Calculated properties

With HSE06, we obtain for a titanium interstitial defect in diamond-cubic Ge (at the measured lattice, charge +1, spin 3/2, about Td symmetry, nucleus: Ge with 4 Ge at 2.43 to 2.52 Å and 1 Ti at 2.57 Å, 2.57 Å from the atom with the most spin, mean of 4 alike) (remark: the isotropic part lacks core polarization) an isotropic ⁷³Ge hyperfine constant of 4.78 MHz and a uniaxial part (A∥ − A_iso)/2 of the Ge-73 hyperfine tensor of -0.26 MHz.

Calculations on a Si atom (bonded to 2 O at 1.61 to 1.68 Å, 1 N at 1.80 Å and 1 Si at 2.48 Å; 1.4 Å from the defect's centre; 0.8 Å into the amorphous SiO2 from the interface) at an O vacancy (charge 0; 1.4 Å into the amorphous SiO2 from the interface) in a stack of SiO2 on GaN(1-100) with HSE06 ΔSCF (remark: atoms' shifts narrowly missed their lab check; one small model of the interface; the frozen core made Si's shifts 12% too large in test molecules) yield a Si 2p core-level shift relative to the same atom in the defect-free structure of -0.59 eV.

Calculations on HBr-mediated Zn–Se bond scission in the ZnSe model cluster Zn(OH)(H₂O)₂-SeH in water (with 3 additional explicit waters, etchant as a preformed complex at 1 M, direct adduct-free alternative to the lowest pathway located) with ωB97M-V/C-PCM//B3LYP-D4 (remark: this method missed its lab check; the metal has fewer neighbors than in many solids, so may react far more easily than its film; the metal may hold too few waters; ωB97M-V's barriers on metals are below measured ones) yield a Gibbs free energy barrier at 25 °C (largest rise from the reactants or any preceding minimum) of 50.0 kJ mol⁻¹.

Calculations on an O atom (neighbours Ga at 1.89 Å (which has 4 O), Zn at 1.96 Å (4 O), In at 2.24 Å (5 O), Zn at 2.27 Å (5 O)) in a-In–Ga–Zn–O with cation ratio In:Ga:Zn = 5:1:6 (defect-free, melt-quenched sample 6) with HSE06 ΔSCF on r²SCAN geometries (remark: not checked against measurements; a learned potential made the glass) yield an oxygen 1s core-level binding energy minus its mean value in the film without defects of 0.41 eV.

Calculations on Zn_Si near the a-SiO₂/a-InGaZnO₄ interface (distance to interface 1 = 1.1 Å, in a-SiO₂, O coordination number 4) with HSE06 (remark: one site in one model; this method missed its lab check) yield a one third of the trace of the 17O hyperfine tensor A, atom with the most spin, charge state -1 of -50.2 MHz.

With rev-vdW-DF2, we obtain for H₂O/Ir(211) with 1.6 acac nm⁻² preadsorbed (1.82 nm² cell, acac: acetylacetonate) (remark: the layer rearranges into a lower form than its reference; the search may have missed a lower arrangement of the layer) a Bader charge on the adsorbate (net) of 0.10 e, a Δφ on adsorption of -0.12 eV and a wavenumber of the stiffest harmonic adsorbate mode of 3466 cm⁻¹.

Calculations on the complex formed by magnesium on the hafnium site and sulfur on the oxygen site in m-HfO₂ (charge -1, spin 1/2, on the O site with 3 Hf at a mean 2.08 Å, about C1 symmetry, nucleus: Hf with 7 O at 2.05 to 2.27 Å and 1 S at 2.88 Å, 2.88 Å from the atom with the most spin) with HSE06 (remark: this charge is never the stable one) yield a local spin population from Voronoi analysis of -0.009 electrons, a p-orbital spin population in the atom's PAW sphere of -0.001 electrons and a Nd↑ − Nd↓ in the atom's PAW sphere of -0.008 electrons.

With rev-vdW-DF2, we obtain for CO₂ on the CO-modified Mo₃Si(110) slab (silicon termination, initial CO surface density 3.0 per nm²) (simulation cell of 1.35 nm² in the surface plane) (remark: this method missed its lab check on clean surfaces) a binding energy to the surface (negative if bound) of -0.56 eV and a change in adsorption energy relative to the clean surface (positive = weaker binding) of -0.12 eV.

Calculations on HNMe2 adsorbed on Pt(111), with a quarter layer of O in fcc hollows (2×2) (molecular adsorption, coverage 0.94 nm⁻²) with r²SCAN+rVV10 yield a Bader charge on the adsorbate (net, positive for electron loss) of 0.30 e and a ΔΦ of -1.22 eV.

Calculations on an O atom (bonded to 2 Si at 1.62 Å with an angle of 126°; 3.4 Å from the defect's centre; 4.2 Å into the amorphous SiO2 from the electrode's outer plane) at interstitial F (1.7 Å into the amorphous SiO2 from the electrode's outer plane) in a stack of Mo(110)/a-SiO₂/Mo(110) MIM structure with 1.8 added oxygen atoms per nm² with r²SCAN ΔSCF (remark: atoms' shifts narrowly missed their lab check; one small model of the interface; the stack has a lower, rebuilt form; the oxide's binding energies are probably too high) yield a Fermi-level-referenced O 1s binding energy (calibrated with one measured line) of 532.44 eV.

With harmonic transition-state theory on RPBE//rev-vdW-DF2, we obtain for Co(CH₂CHCH₂)(CO)₃* dissociation to Co(CH₂CHCH)(CO)₃* + H* at the (0001) surface of cobalt (remark: a ligand is bound by another atom than usual; it probably has a faster way to split) a log10 of the forward rate coefficient in s⁻¹ at 200 °C of 7.4, a log10 of the forward rate coefficient in s⁻¹ at 300 °C of 8.4 and a log10 of the forward rate coefficient in s⁻¹ at 400 °C of 9.1.

With HSE06 on r²SCAN geometries, we obtain for an O atom (bonded to 2 In and 2 Zn; 3.07 Å from the defect) at an O vacancy with one H 3.7 Å away (charge +1; as H on metal; the missing O was bonded to 3 In and 2 Zn; the metals nearest to the vacant site are Zn at 2.2 Å, In at 2.2 Å, In at 2.3 Å, In at 2.5 Å and Zn at 2.5 Å) in amorphous In-Ga-Zn oxide (In:Ga:Zn = 2:1:3) (remark: such values missed their lab check; a learned potential made the glass) a ¹⁷O quadrupolar coupling constant C_Q of -2.70 MHz.

With DD-RSH-CAM, we obtain for silver on the germanium site in α-GeSe (Pnma) a distance between Ag and its nearest neighbor Se in the 0 charge state of 2.75 Å, an Ag displacement from the ideal lattice site, charge state 0 of 0.67 Å, a distance between Ag and its nearest neighbor Se in the -1 charge state of 2.76 Å and an Ag displacement from the ideal lattice site, charge state -1 of 0.66 Å.

With HSE06 on r²SCAN geometries, we obtain for an O atom (bonded to 3 In; 3.75 Å from the defect) at interstitial H (charge -1; as H on metal; nearest metals In at 1.8 Å, In at 2.1 Å, In at 2.8 Å, In at 3.1 Å and In at 3.2 Å) in non-crystalline In-Zn oxide of metal composition In:Zn = 5:1 (remark: such values missed their lab check; a learned potential made the glass; usually not the lowest form at this charge) a ¹⁷O quadrupolar coupling constant C_Q of 5.18 MHz.

With r²SCAN, we obtain for interstitial Ga in amorphous Pd₈₀Si₂₀ (seeded in the largest open-volume sites and relaxed, site-averaged) (remark: a learned potential made the glass) a q_Bader(Ga) at the energy minimum of 0.68 e, an atoms-in-molecules (AIM) volume of Ga at its stable site of 11.3 Å3, a local magnetic moment of Ga in the relaxed position of 0 μ_B and an equilibrium distance between Ga and the closest atom of 2.45 Å.

Calculations on an additional He atom in a-Ta₃₆Si₁₄N₅₀ (in one cell, at the most stable site, with nearby atoms N 2.31, Ta 2.34, N 2.35, N 2.44, N 2.45, Ta 2.73 Å away, without zero-point energy) with RPBE on rescaled r²SCAN geometries (remark: not checked against measurements; the glass itself settled at a site, which makes this unsure; a most stable site has a host atom moved to another place, and a lower one may have been missed; a learned potential made the glass) yield a solution energy at the most stable site per atom, from He gas of 0.99 eV.

With ωB97M-V//r²SCAN+rVV10, we obtain for the reaction Pb(NMe2)* + F* → Pb vacancy + PbF(NMe2)(g) at a top Pb atom (originally bonded to 7 F) on β-phase PbF₂(111) (lateral cell area of 1.35 nm²) (remark: not checked against measurements; may include a rearrangement of the surface; the vacancy's form may be peculiar to r2SCAN+rVV10) an etch product desorption energy of 2.07 eV.

With r²SCAN on HSE06 geometries, we obtain for the complex formed by zirconium on the aluminum site and zirconium on the aluminum site in 2H-AlN (charge +1, spin 1/2, about Cs symmetry, nucleus: Al with 4 N at 1.88 to 1.89 Å, 3.19 Å from the atom with the most spin, mean of 2 alike) an aluminum-27 nuclear quadrupole coupling eQV_zz/h of 2.42 MHz and a local spin population from Voronoi analysis of 0.004 electrons.

Calculations on the complex formed by calcium on the aluminum site and chlorine on the oxygen site in alpha-Al₂O₃ (charge 0, atom: Ca with 6 O at 2.02 to 2.85 Å and 1 Cl at 2.49 Å, part of the defect) with r²SCAN ΔSCF (remark: such values missed their lab check, which had only other elements) yield a Ca 2p core-level shift with respect to Ca_Al in the -1 charge state of 0.73 eV, an initial-state component of the Ca 2p XPS chemical shift, referenced to calcium substituting for aluminum in the -1 charge state of 0.88 eV and a core-hole screening contribution to the Ca 2p binding-energy shift with respect to substitutional Ca_Al with charge -1 of -0.15 eV.

With r²SCAN+rVV10, we obtain for Si_2O≡Si dangling bond near the Si(001)/Al₂O₃ interface (0.6 Å into the Si from interface 2, the lower (001) face of Si against Al2O3, total charge 0, reaction: Si-F + H2O → Si-OH + HF) (remark: one path at one site in one model; an end point may not be fully relaxed; not checked against measurements) an energy of the initial state with respect to a lone neutral passivated site and a free H₂O molecule of -1.23 eV and a ΔETS relative to a lone neutral passivated DB and H₂O gas of 0.71 eV.

Calculations on an ordered monolayer of the sulfonic acid C8H18O3S (R-SO3H → RSO3* + H*, R = octyl, H* on a surface anion) on bare MgO(100) surface (molecular coverage 3.25 nm⁻², 2 per periodic cell) with optB88-vdW on rev-vdW-DF2 geometries (remark: not checked against measurements) yield an energy of reaction per attached molecule starting from the unfunctionalised substrate and the gas (negative if downhill) of -3.03 eV.

Calculations on the complex formed by hafnium on the yttrium site and silicon on the yttrium site in cubic Y₂O₃ (Ia-3) (minimum-energy configuration at every charge state) with HSE06 (remark: the pair may not be bound; not checked against measurements) yield a V_rel (q = +2, EF = VBM) of -18.9 Å3, a relaxation volume for q = +2, EF at the CBM of -9.7 Å3, a biaxial strain coefficient of the defect formation energy ((001) plane, tensile positive), lowest value over all orientations, charge state +2, Fermi energy at the valence-band edge of 132 meV/%, a maximum dE_f/dε over defect orientations for biaxial tensile strain in the (001) plane, q = +2, EF at the VBM of 205 meV/%, a strain derivative of the defect formation energy for uniaxial stress along [110] (tensile strain positive), charge state +2, EF at the VBM, minimum over defect orientations of 24 meV/% and a strain coefficient of the formation energy (tension positive) for uniaxial loading along [110] with free lateral relaxation, most positive over orientations, charge +2, Fermi level at EV of 101 meV/%.

Calculations on substitutional Mo on Si sites at the (113) twin boundary of C54-TiSi₂ (one solute atom per 0.72 nm², substituted for Si lying 0.5 Å from the boundary plane, a and c taken as the shortest and longest axes) with r²SCAN (remark: not checked against measurements) yield a bulk-to-segregation-site energy difference for the solute, substitutional in bulk TiSi₂ as reference (negative = exothermic segregation) of -1.35 eV.

Calculations on an ordered monolayer of the phosphonic acid C6H7O3P (R-PO(OH)2 → RPO3H* + ½ H2, R = phenyl) on pristine (111) facet of Rh (molecular coverage 3.22 nm⁻², 1 per periodic cell) with rev-vdW-DF2 (remark: not checked against measurements) yield an energy of reaction per attached molecule starting from the unfunctionalised substrate and the gas (negative if downhill) of -1.76 eV, a ΔE_rxn per unit area (vs uncoated surface + gas, negative if exothermic) of -5.7 eV/nm² and a work function of the bare surface of 5.46 eV.

Calculations on substitutional Se on the Si site near the Si(001) surface covered with SiO₂ (at a depth of 3.7 Å in the Si from interface 1) with HSE06 (remark: one site in one model; this method missed its lab check) yield an E(+2/+1) − EV, with EV of Si of 0.34 eV and an E(+1/0) − EV, with EV of Si of 0.94 eV.

With RPBE//rev-vdW-DF2, we obtain for the reaction SiHCl3* → SiCl3* + H* on Si-terminated MnP-type RhSi(011) (axes b < a < c) precovered with 3.8 CH2CHCH2 per nm² (simulation cell of 1.58 nm² in the surface plane) (remark: the layer has a lower arrangement that the search missed; the layer rearranges into a higher form than its reference, and a lower one may exist; it binds differently on the clean surface; further bonds break past the saddle) a coverage-induced shift of the transition-state energy from its clean-surface value, both relative to the gas phase of 0.14 eV.

Calculations on an O atom (bonded to 1 Ga and 2 Zn; 2.85 Å from the defect) at interstitial H (charge +1; as a hydroxyl; nearest metals Zn at 2.4 Å, Ga at 2.4 Å, Ga at 2.5 Å, Zn at 2.6 Å and Ga at 2.7 Å) in amorphous Ga-Zn oxide (Ga:Zn = 2:1) with HSE06 on r²SCAN geometries (remark: such values missed their lab check; a learned potential made the glass; the sign means little, as η is near 1) yield a ¹⁷O quadrupolar coupling constant C_Q of 4.45 MHz.

Calculations on ZrO₂ (polar orthorhombic, No. 29) doped with Ba and Mo on 3.12% and 3.12% of the cation sites respectively (cell relaxed to zero stress, single Zr₃₀BaMoO₆₄ SQS, all units switched together via the tetragonal structure) with r²SCAN+rVV10 yield a saddle-point volume per cation site of 34.69 Å3 and a calculated band gap (at the transition state) of 2.41 eV.

Calculations on the complex formed by zirconium on the silicon site and the oxygen self-interstitial in quartz (SiO₂) (P3₂21) (total magnetic moment 1 μB for q = -1 and 0 μB for q = -2, metastable configuration at q = -1) with HISS (remark: such barriers missed their lab check, and real ones can be far lower) yield a classical e⁻ capture barrier (CCD curve crossing, q_initial = -1) of 0.50 eV, a Marcus barrier for electron capture in charge state -1 of 0.53 eV and a ΔEb for h⁺ capture (Marcus), initial charge state -2 of 0.90 eV.

Calculations on the band of the wag of BH2 bonded to Si (one mode per cell) at the reacting site after the step BH3(g) → BH2* + H* (at the two atoms of one dimer (bare Si and bare Si)) on clean Si0.5Ge0.5(001)-2×1 (2.5 nm² cell) with rev-vdW-DF2 (remark: not checked against measurements; the product may have lower forms) yield an infrared band strength per cell for out-of-plane polarisation of 4.9 km/mol.

Calculations on the recoil ejection of SiH from the surface of bare p(2×2) buckled-dimer (100) surface of silicon modified by adding 1.7 hydrogen atoms per square nanometer (whole SiH group kicked along the outward surface normal, 3 Si–Si bonds to the surface, group's Si atom 1.38 Å below the topmost atom, 1.18 nm² cell, 0 K) with HSE06 on r²SCAN geometries (remark: the same calculation in r2SCAN missed its lab check on differences between elements' cohesive energies) yield an unrelaxed binding energy of SiH (cost of removal as a neutral unit, all atoms fixed) of 7.08 eV.

Calculations on the etch reaction 1/2 Sc2O3(s) + 3 H(Me2amd)(g) → Sc(Me2amd)3(g) + 1.5 H2O(g) (Me2amd = N,N'-dimethylacetamidinate) of Sc₂O₃ in its bulk form (Ia-3) with RPBE//r²SCAN+rVV10 (remark: only r2SCAN+rVV10 has a lab check's verdict) yield a total reaction energy per atom removed of 1.76 eV.